compound & symmetry & theory & formation enthalpy [eV atom⁻¹] \\
\hline
Fe$_{3}$Mn & C2/m, #12 & DFT-PBE & 0.2 \\